* gas-phase reaction AsMe2(OMe) → AsMe2 + OMe: PBE0-D3(BJ) (remark: not checked against measurements) enthalpy of bond dissociation at 298 K 280.7 kJ/mol, entropy of reaction at 298 K and 1 bar 162 J/(mol K)
* gas-phase reaction Ti(C5Me5)(NEt2)3 → Ti(C5Me5)(NEt2)2 + NEt2: ωB97M-V//PBE0-D3(BJ) (remark: not checked against measurements) enthalpy of bond dissociation at 298 K 229.1 kJ/mol, ΔG_rxn at 298 K and 1 bar 153 kJ/mol, ΔG_rxn at 500 K and 1 bar 105 kJ/mol, ΔG_rxn at 700 K and 1 bar 58 kJ/mol
* gas-phase reaction InH2(NEtMe) → InH(NEtMe) + H: CCSD(T)//PBE0-D3(BJ) (remark: not checked against measurements) enthalpy of bond dissociation at 298 K 301.9 kJ/mol
* gas-phase reaction Mn(MeCp)2 → Mn(MeCp) + MeCp: r²SCAN-D4//PBE0-D3(BJ) (remark: not checked against measurements; a ground state's spin is unsure) enthalpy of bond dissociation at 298 K 290.3 kJ/mol
* the gas-phase reaction Hf(NMe2)3(OiPr) → Hf(NMe2)2(OiPr) + NMe2: ωB97M(2)//PBE0-D3(BJ) (remark: not checked against measurements) enthalpy of bond dissociation at 298 K 394.8 kJ/mol
* gas-phase reaction GaCl2(NHEt) → GaCl2 + NHEt: ωB97M-V//PBE0-D3(BJ) (remark: not checked against measurements) enthalpy of bond dissociation at 298 K 331.6 kJ/mol, ΔG_rxn at 298 K and 1 bar 280 kJ/mol, ΔG_rxn at 500 K and 1 bar 243 kJ/mol, ΔG_rxn at 700 K and 1 bar 206 kJ/mol
* gas-phase reaction Zr(CF3)Cl3 → ZrCl3 + CF3: ωB97M(2)//PBE0-D3(BJ) (remark: not checked against measurements) enthalpy of bond dissociation at 298 K 267.7 kJ/mol
* gas-phase reaction Hf(MeCp)Me3 → Hf(MeCp)Me2 + Me: PBE0-D3(BJ) (remark: not checked against measurements) enthalpy of bond dissociation at 298 K 318.5 kJ/mol, entropy of reaction at 298 K and 1 bar 166 J/(mol K)
* gas-phase reaction AlMeF2 → AlF2 + Me: PBE0-D3(BJ) (remark: not checked against measurements) enthalpy of bond dissociation at 298 K 343.7 kJ/mol, entropy of reaction at 298 K and 1 bar 153 J/(mol K)
* gas-phase reaction InH3(NH2Me) → InH3 + MeNH2: PBE0-D3(BJ) (remark: this method missed its lab check) enthalpy of bond dissociation at 298 K 82.8 kJ/mol, entropy of reaction at 298 K and 1 bar 131 J/(mol K)
* gas-phase reaction InCl2(OH) → InCl2 + OH: r²SCAN-D4//PBE0-D3(BJ) (remark: not checked against measurements) enthalpy of bond dissociation at 298 K 328.0 kJ/mol
* gas-phase reaction BMe2Et → BMe2 + Et: ωB97M(2)//PBE0-D3(BJ) (remark: not checked against measurements) enthalpy of bond dissociation at 298 K 423.2 kJ/mol
* the gas-phase reaction TaHCl4 → TaCl4 + H: r²SCAN-D4//PBE0-D3(BJ) (remark: not checked against measurements) enthalpy of bond dissociation at 298 K 246.1 kJ/mol
* gas-phase reaction NbO(OMe)3 → NbO(OMe)2 + OMe: CCSD(T)//PBE0-D3(BJ) (remark: not checked against measurements) enthalpy of bond dissociation at 298 K 451.2 kJ/mol
* the gas-phase reaction SiF2Cl2 → SiF2Cl + Cl: r²SCAN-D4//PBE0-D3(BJ) enthalpy of bond dissociation at 298 K 468.6 kJ/mol
* gas-phase reaction TaF4(NCO) → TaF4 + NCO: r²SCAN-D4//PBE0-D3(BJ) (remark: not checked against measurements) enthalpy of bond dissociation at 298 K 437.2 kJ/mol
* the gas-phase reaction CoI → Co + I: r²SCAN-D4//PBE0-D3(BJ) (remark: spin-orbit coupling is treated only roughly) enthalpy of bond dissociation at 298 K 269.3 kJ/mol
* the gas-phase reaction Ca(thd)2 → Ca(thd) + thd, thd: 2,2,6,6-tetramethyl-3,5-heptanedionato: PBE0-D3(BJ) (remark: not checked against measurements) enthalpy of bond dissociation at 298 K 509.9 kJ/mol, entropy of reaction at 298 K and 1 bar 225 J/(mol K)
* the gas-phase reaction SnH2Et2 → SnH2Et + Et: CCSD(T)//PBE0-D3(BJ) enthalpy of bond dissociation at 298 K 273.9 kJ/mol
* gas-phase reaction Ru(hfac)2(CO)2 → Ru(hfac)2(CO) + CO, hfac: hexafluoroacetylacetonato: ωB97M(2)//PBE0-D3(BJ) (remark: this method missed its lab check) enthalpy of bond dissociation at 298 K 180.4 kJ/mol
* gas-phase reaction BCl2(OSiH3) → BCl(OSiH3) + Cl: r²SCAN-D4//PBE0-D3(BJ) (remark: not checked against measurements) enthalpy of bond dissociation at 298 K 488.3 kJ/mol
* gas-phase reaction HfCl3 → HfCl2 + Cl: r²SCAN-D4//PBE0-D3(BJ) (remark: not checked against measurements) enthalpy of bond dissociation at 298 K 524.2 kJ/mol
* gas-phase reaction LaCp2I → LaCp2 + I: ωB97M(2)//PBE0-D3(BJ) (remark: not checked against measurements) enthalpy of bond dissociation at 298 K 396.3 kJ/mol
* gas-phase reaction ZnH(SMe) → ZnH + SMe: r²SCAN-D4//PBE0-D3(BJ) (remark: not checked against measurements) enthalpy of bond dissociation at 298 K 318.5 kJ/mol
* the gas-phase reaction SiCl2(SMe2) → SiCl2 + Me2S: r²SCAN-D4//PBE0-D3(BJ) (remark: not checked against measurements) enthalpy of bond dissociation at 298 K 82.5 kJ/mol
* gas-phase reaction Ru(C4H6)(CO)3 → Ru(C4H6)(CO)2 + CO, C4H6: butadiene: ωB97M-V//PBE0-D3(BJ) (remark: this method missed its lab check) enthalpy of bond dissociation at 298 K 159.5 kJ/mol, ΔG_rxn at 298 K and 1 bar 111 kJ/mol, ΔG_rxn at 500 K and 1 bar 77 kJ/mol, ΔG_rxn at 700 K and 1 bar 44 kJ/mol
* gas-phase reaction Cu(acac)(OH2) → Cu(acac) + H2O, acac: acetylacetonato: ωB97M-V//PBE0-D3(BJ) (remark: this method missed its lab check) enthalpy of bond dissociation at 298 K 65.9 kJ/mol, ΔG_rxn at 298 K and 1 bar 29 kJ/mol, ΔG_rxn at 500 K and 1 bar 2 kJ/mol, ΔG_rxn at 700 K and 1 bar -23 kJ/mol
* gas-phase reaction Ru(PhEt)(C4H6) → Ru(C4H6) + PhEt, C4H6: butadiene, PhEt: ethylbenzene: r²SCAN-D4//PBE0-D3(BJ) (remark: not checked against measurements) enthalpy of bond dissociation at 298 K 310.2 kJ/mol
* gas-phase reaction SiH2(CO) → SiH2 + CO: PBE0-D3(BJ) (remark: not checked against measurements) enthalpy of bond dissociation at 298 K 137.1 kJ/mol, entropy of reaction at 298 K and 1 bar 134 J/(mol K)
* gas-phase reaction Lu(NEtMe)3 → Lu(NEtMe)2 + NEtMe: ωB97M(2)//PBE0-D3(BJ) (remark: not checked against measurements) enthalpy of bond dissociation at 298 K 346.2 kJ/mol
* the gas-phase reaction NbCl4I → NbCl4 + I: ωB97M(2)//PBE0-D3(BJ) (remark: not checked against measurements) enthalpy of bond dissociation at 298 K 147.2 kJ/mol
* the gas-phase reaction Ge(iPr)4 → Ge(iPr)3 + iPr: ωB97M(2)//PBE0-D3(BJ) enthalpy of bond dissociation at 298 K 306.4 kJ/mol